Computed values

GeSi2 (P-3m1), +1% biaxial strain in the (0001) plane by LDA => lowest ω_opt(Γ) (< 0 if imaginary) 74.77 cm^-1